Calculated properties

According to r2SCAN, cubic LiCuSb (No. 216) has a theoretical band gap of 0.00 eV. According to HSE06, tetragonal LuOF (No. 129) has a theoretical band gap of 6.25 eV. According to r²SCAN+rVV10, rhombohedral Pd5Pt3As16 (No. 148) has a volume of 18.0 Å³/atom. According to r2SCAN, trigonal SmTa26C27 (No. 164) has a density of 14.12 g/cm³, an energy above competing phases of 21 meV/atom and a states at Fermi level of 0.29 per eV per atom. According to r2SCAN, hexagonal Ni3InN (No. 194) has a theoretical band gap of 0.00 eV. At the r2SCAN level, cubic TmAu2Cd (No. 225) (remark: 4f moments left out) shows a net magnetic moment of 0.00 μB/atom. At the r2SCAN level, half-Heusler ZrNiSi shows a density of 6.08 g/cm³, an energy above competing phases of 60 meV/atom and a cohesive energy of 5.88 eV/atom. At the r²SCAN+rVV10 level, the rhombohedral RbBiS2(10-11) surface (No. 166) shows a surface energy of 0.41 J/m2. At the r2SCAN level, tetragonal RbYTi2O6 (No. 123) shows a bulk modulus of 85 GPa. At the r2SCAN level, the rhombohedral TiWC2(01-15) surface (No. 160) shows a surface energy of 3.01 J/m2. At the r²SCAN+rVV10 level, monoclinic TaVO4 (No. 13) shows a largest atomic moment of 1.49 μB, a magnetisation of 0.00 T and a lead of parallel spins over the best other order of -13 meV per magnetic atom. According to r2SCAN, monoclinic Hf4NbC4N (No. 12) has a theoretical band gap of 0.00 eV. At the HSE06 level, triclinic CuHf3V8O24 (No. 2) shows a formation energy of -2.69 eV/atom. According to r2SCAN, N in an interstitial position (N_{i}) in orthorhombic Sr3LaAl8 (No. 51) has a binding energy of one added N atom of 1.87 eV, a volume that one added N atom takes up of 9.3 Å³ and a change of the cell's net moment with one N atom added of -1.68 μB. According to r²SCAN+U+rVV10, the monoclinic Fe2Cr2O9(1 1 0) surface (No. 15) (remark: perhaps lowered by a distortion) has a surface energy of 0.27 J/m2. At the r2SCAN level, the tetragonal GeS2(0 0 1) surface (No. 88) shows a surface energy of 0.15 J/m2.